Simulation summary

YbSn [P4/mmm] was studied in r2SCAN, where its mean net atomic charge of Yb from Bader analysis equals 1.24 e and its mean net atomic charge of Sn from Bader analysis equals -1.24 e.

YO [#59] was studied in r2SCAN, where its mean net atomic charge of Y from Bader analysis equals 1.58 e and its mean net atomic charge of O from Bader analysis equals -1.53 e.

Ca<sub>5</sub>MgCu<sub>2</sub> [#71] was studied in r2SCAN, where its mean net atomic charge of Ca from Bader analysis equals 1.16 e, its mean net atomic charge of Mg from Bader analysis equals -1.53 e and its mean net atomic charge of Cu from Bader analysis equals -2.13 e.

Within r2SCAN, ordered Pd<sub>3</sub>Ga<sub>0.5</sub>Al<sub>0.5</sub> [#65] is found to have a mean net atomic charge of Pd from Bader analysis of -0.44 e, a mean net atomic charge of Ga from Bader analysis of 0.72 e and a mean net atomic charge of Al from Bader analysis of 1.92 e.

Within r2SCAN, IrSbTe [P21/c] is found to have a mean net atomic charge of Ir from Bader analysis of -0.62 e, a mean net atomic charge of Sb from Bader analysis of 0.57 e and a mean net atomic charge of Te from Bader analysis of 0.05 e.

Pd<sub>3</sub>Pt<sub>3</sub>Ge<sub>2</sub> [#47] was studied in r2SCAN, where its mean net atomic charge of Pd from Bader analysis equals -0.06 e, its mean net atomic charge of Pt from Bader analysis equals -0.39 e and its mean net atomic charge of Ge from Bader analysis equals 0.68 e.

Within r2SCAN, NbPt<sub>5</sub>Al<sub>4</sub> [#47] is found to have a mean net atomic charge of Nb from Bader analysis of 1.23 e, a mean net atomic charge of Pt from Bader analysis of -1.97 e and a mean net atomic charge of Al from Bader analysis of 2.15 e.

La<sub>3</sub>YAg<sub>2</sub> [#26] was studied in r2SCAN, where its mean net atomic charge of La from Bader analysis equals 0.94 e, its mean net atomic charge of Y from Bader analysis equals 1.19 e and its mean net atomic charge of Ag from Bader analysis equals -2.00 e.

Within r2SCAN, Ba2LaAg5S6 [C2/m] is found to have a mean net atomic charge of Ag from Bader analysis of 0.33 e, a mean net atomic charge of Ba from Bader analysis of 1.49 e, a mean net atomic charge of La from Bader analysis of 1.89 e and a mean net atomic charge of S from Bader analysis of -1.09 e.

BaP<sub>4</sub>O<sub>11</sub> [#14] was studied in r2SCAN, where its mean net atomic charge of Ba from Bader analysis equals 1.77 e, its mean net atomic charge of P from Bader analysis equals 3.86 e and its mean net atomic charge of O from Bader analysis equals -1.57 e.

rhombohedral La<sub>2</sub>NiMnO<sub>6</sub> [#148] was studied in r2SCAN+U, where its mean net atomic charge of La from Bader analysis equals 2.16 e, its mean net atomic charge of Ni from Bader analysis equals 1.35 e, its mean net atomic charge of Mn from Bader analysis equals 1.97 e and its mean net atomic charge of O from Bader analysis equals -1.27 e.

Within r2SCAN+rVV10, Ba<sub>6</sub>P<sub>2</sub>NF<sub>3</sub> [#12] is found to have a mean net atomic charge of Ba from Bader analysis of 1.38 e, a mean net atomic charge of P from Bader analysis of -1.88 e, a mean net atomic charge of N from Bader analysis of -1.84 e and a mean net atomic charge of F from Bader analysis of -0.90 e.

Within r2SCAN, Ru<sub>4</sub>CuGa<sub>5</sub> [#123] is found to have a mean net atomic charge of Ru from Bader analysis of -0.60 e, a mean net atomic charge of Cu from Bader analysis of -0.13 e and a mean net atomic charge of Ga from Bader analysis of 0.50 e.

LiTh2(PO4)3 [Cc] was studied in r2SCAN, where its mean net atomic charge of Li from Bader analysis equals 0.93 e, its mean net atomic charge of Th from Bader analysis equals 2.95 e, its mean net atomic charge of P from Bader analysis equals 3.88 e and its mean net atomic charge of O from Bader analysis equals -1.54 e.

Within r2SCAN+rVV10, Sb<sub>3</sub>As [#25] is found to have a mean net atomic charge of Sb from Bader analysis of 0.13 e and a mean net atomic charge of As from Bader analysis of -0.39 e.

La<sub>6</sub>Mg<sub>5</sub>In [#65] was studied in r2SCAN, where its mean net atomic charge of La from Bader analysis equals 0.76 e, its mean net atomic charge of Mg from Bader analysis equals -0.57 e and its mean net atomic charge of In from Bader analysis equals -1.71 e.